DFT results

HSE06-D3(BJ)//r²SCAN+rVV10 predicts that a neutral S atom on Si's site in bare Si(001)-(2×1) surface, biaxial strain −1.5% (2.29 nm² surface cell) (remark: r2SCAN+rVV10 missed its lab check; includes a rearrangement of the surface; its electronic state is in doubt; may include the trapping of the dopant's carrier) has a segregation energy from the ninth to the fourth atomic layer (under a dimer row), negative if favourable of -1.53 eV.